According to r²SCAN+rVV10, an antiparallel bilayer of Bi2Te3 in AbCaB BaCbA stacking (sites lettered from the bottom, anions in capitals) (remark: not checked against measurements) has an energy relative to AbCaB CbAcB stacking of 132.11 meV per unit cell and a vertical distance between the nearest atomic planes of adjacent layers of 4.031 Å.